DFT results

At the HSE06 (partly with r2SCAN force constants) + T-matrix and Boltzmann transport level, substitutional germanium on the indium site in indium nitride (defects of charge +1 at 1 × 10²⁰ cm⁻³, no scattering by free electrons or holes) (remark: the same calculation in r2SCAN missed its lab check on dopants that give free carriers; the defect's scattering is probably a little low) shows a mean defect-induced phonon scattering rate at 0.5 THz of 0.0094 ns⁻¹, a mean defect-induced phonon scattering rate at 1 THz of 0.15 ns⁻¹, a mean defect-induced phonon scattering rate at 1.5 THz of 0.80 ns⁻¹, a mean defect-induced phonon scattering rate at 2 THz of 2.7 ns⁻¹, a mean defect-induced phonon scattering rate at 3 THz of 25 ns⁻¹ and a mean defect-induced phonon scattering rate at 4 THz of 50 ns⁻¹.
At the PBEsol (partly with r2SCAN force constants) + T-matrix and Boltzmann transport level, substitutional gallium on the tin site in rutile tin dioxide (P42/mnm, tetragonal) (defects of charge -1 at 1 × 10²⁰ cm⁻³, no scattering by free electrons or holes) (remark: the same calculation in r2SCAN missed its lab check on dopants that give free carriers; the defect's scattering is probably a little low) shows a mean defect-induced phonon scattering rate at 1.5 THz of 0.50 ns⁻¹, a mean defect-induced phonon scattering rate at 2 THz of 1.6 ns⁻¹, a mean defect-induced phonon scattering rate at 3 THz of 13 ns⁻¹, a mean defect-induced phonon scattering rate at 4 THz of 28 ns⁻¹, a mean defect-induced phonon scattering rate at 6 THz of 13 ns⁻¹ and a mean defect-induced phonon scattering rate at 8 THz of 22 ns⁻¹.